Computed values

With r²SCAN+rVV10, we obtain for polar o-HfO2 with 3.12% of the cations replaced by Ca and 1.56% of the O sites left vacant as compensation ((001) film with ε_xx = ε_yy = +3% in the film plane, one Hf31CaO63 SQS supercell, homogeneous reversal via space group Pbcm, O atoms traversing the cation planes) (remark: not checked against measurements) a switching barrier of 170.7 meV per formula unit, an energy of the reversed state relative to the start, with the dopants left in place of 0.0 meV per formula unit and a spontaneous polarization (half the charge switched along c) of 72.1 μC/cm².
With PBEsol, we obtain for ZrO2 (Pca2₁) doped with Ti at 6.25% of the cation sublattice ((111) layer under equibiaxial strain of 0%, one Zr30Ti2O64 special quasi-random cell, domain-wall-free switching with interchange of spacer and polar sublayers) (remark: not checked against measurements) a switching barrier of 38.5 meV per formula unit, an energy of the reversed state relative to the start, with the dopants left in place of 0.0 meV per formula unit and a spontaneous polarization (half the charge switched along c) of 53.8 μC/cm².
With LDA, we obtain for hexagonal wurtzite AlN with compensating cation and N vacancies at sublattice site fractions of 4.17% and 4.17% respectively (stress-free conditions, Al46N46 computational cell, concerted polarization reversal of the whole cell via the layered hexagonal geometry) (remark: not checked against measurements) a switching barrier of 114.8 meV per formula unit and an energy of the reversed state relative to the start, with the dopants left in place of -0.1 meV per formula unit.
Calculations on ZrO2 (Pca2₁) doped with Ge at 6.25% of the cation sublattice (film orientation (111), biaxial strain +1%, one Zr30Ge2O64 SQS, switching path: uniform, via tetragonal) with LDA (remark: not checked against measurements) yield a switching barrier of 22.8 meV per formula unit, an energy of the reversed state relative to the start, with the dopants left in place of 15.0 meV per formula unit and a spontaneous polarization (half the charge switched along c) of 45.4 μC/cm².
With r²SCAN+rVV10, we obtain for polar o-ZrO2 with 6.25% of the cations replaced by Y and 1.56% of the O sites left vacant as compensation ((001) film with ε_xx = ε_yy = -1% in the film plane, one Zr30Y2O63 SQS supercell, homogeneous reversal via space group Pbcm, O atoms traversing the cation planes) (remark: not checked against measurements) a switching barrier of 132.6 meV per formula unit, an energy of the reversed state relative to the start, with the dopants left in place of 2.3 meV per formula unit and a spontaneous polarization (half the charge switched along c) of 66.0 μC/cm².
Calculations on Hf0.5Zr0.5O2 (Pca2₁) doped with Ti at 9.38% of the cation sublattice (stress-free, one SQS (Zr15Hf14Ti3O64), homogeneous switching, polar layers become spacers and spacers become polar) with r²SCAN+rVV10 (remark: not checked against measurements; another path to the same state is lower) yield a switching barrier of 63.2 meV per formula unit.
With LDA, we obtain for Sc/F co-substituted polar orthorhombic ZrO2, Sc at 12.5% of the cation sublattice and F at 6.25% of the anion sublattice (σ = 0, Zr28Sc4O60F4 SQS (one configuration), homogeneous P reversal through Pbcm, O anions traversing the metal planes) (remark: not checked against measurements) a switching barrier of 117.2 meV per formula unit, an energy of the reversed state relative to the start, with the dopants left in place of 0.0 meV per formula unit and a spontaneous polarization (half the charge switched along c) of 62.6 μC/cm².
Calculations on wurtzite Al0.67Sc0.33N doped with 16.7% Ga on the cation sites ((0001) layer, -3% biaxial strain, one quasi-random Al24Sc16Ga8N48 structure, lowest polarization-inversion path found with no constraint on the path, 48 formula units) with r²SCAN+rVV10 (remark: not checked against measurements) yield a switching barrier of 80.2 meV per formula unit.
With LDA, we obtain for Hf0.5Zr0.5O2 (Pca2₁) doped with Ti at 6.25% of the cation sublattice ((111) layer, -3% biaxial strain, one quasi-random Hf15Zr15Ti2O64 structure, lowest polarization-inversion path found with no constraint on the path, 32 formula units) (remark: not checked against measurements; the path passes a structure below both polar states) a switching barrier of 15.0 meV per formula unit.
With r2SCAN, we obtain for polar orthorhombic (Pca21) ZrO2 with Ce on 6.25% of the cation sites ((001) film at -2% biaxial strain, one quasi-random Zr30Ce2O64 cell, uniform polarization reversal with the polar and spacer layers swapping roles) (remark: not checked against measurements) a switching barrier of 33.6 meV per formula unit, an energy of the reversed state relative to the start, with the dopants left in place of 0.0 meV per formula unit and a spontaneous polarization (half the charge switched along c) of 55.8 μC/cm².
With LDA, we obtain for wurtzite GaN with Y on 8.33% of the cation sites ((0001) film at -2% biaxial strain, one quasi-random Ga44Y4N48 cell, uniform polarization reversal through the layered hexagonal structure) (remark: not checked against measurements) a switching barrier of 593.8 meV per formula unit and an energy of the reversed state relative to the start, with the dopants left in place of 0.3 meV per formula unit.
With LDA, we obtain for polar orthorhombic (Pca21) ZrO2 with Gd on 6.25% of the cation sites and compensating vacancies on 1.56% of the O sites ((111) film at +1% biaxial strain, one quasi-random Zr30Gd2O63 cell, uniform polarization reversal with the polar and spacer layers swapping roles) (remark: not checked against measurements) a switching barrier of 13.1 meV per formula unit, an energy of the reversed state relative to the start, with the dopants left in place of 3.9 meV per formula unit and a spontaneous polarization (half the charge switched along c) of 46.4 μC/cm².
With HSE06 on r²SCAN+rVV10 geometries, we obtain for Ti,C-codoped wurtzite Al0.67Sc0.33N with 4.17% of the cation sites occupied by Ti and 4.17% of the anion sites by C (stress-free, single Al30Sc16Ti2C2N46 special quasirandom structure, collective polarization reversal through the hexagonal-BN-like intermediate) (remark: not checked against measurements) a switching barrier of 71.0 meV per formula unit.
Calculations on HfO2 (Pca2₁) doped with C at 3.12% of the cation sublattice (zero stress, one Hf31CO64 SQS supercell, best unconstrained minimum-energy path found for switching 32 f.u.) with HSE06 on r²SCAN+rVV10 geometries (remark: not checked against measurements) yield a switching barrier of 82.7 meV per formula unit.
Calculations on polar orthorhombic (Pca21) ZrO2 with Bi on 18.8% of the cation sites and compensating vacancies on 4.69% of the O sites (stress-free, one quasi-random Zr26Bi6O61 cell, lowest unconstrained path found for polarization reversal in 32 formula units) with PBEsol (remark: not checked against measurements; a more distorted form of the stress-free polar phase is lower) yield a switching barrier of 57.3 meV per formula unit.
Calculations on Si-doped wurtzite Al0.67Sc0.33N with Si on 12.5% of cation sites and charge-compensating vacancies on 4.17% of cation sites (stress-free, single Al24Sc16Si6N48 special quasirandom structure, collective polarization reversal through the hexagonal-BN-like intermediate) with r²SCAN+rVV10 (remark: not checked against measurements) yield a switching barrier of 126.5 meV per formula unit, an energy of the reversed state relative to the start, with the dopants left in place of -2.9 meV per formula unit and a spontaneous polarization (half the charge switched along c) of 109.9 μC/cm².